Computed values

At the PBEsol level, Cs8SSeTe2 [P2/m, monoclinic] shows a heat of formation of -1.05 eV atom⁻¹.
At the HSE06 level, OSiZn3 [Imma, orthorhombic] (remark: doubtful: it includes the strain energy of another functional's geometry) shows a heat of formation of -0.21 eV atom⁻¹.
According to PET-OMAD-S (machine-learned potential), N2ScSn [P4/mmm, tetragonal] has a heat of formation of -0.77 eV atom⁻¹.
According to r²SCAN+D3(BJ), P3S2Se4Sn6 [C2/m, monoclinic] has a heat of formation of -0.31 eV atom⁻¹.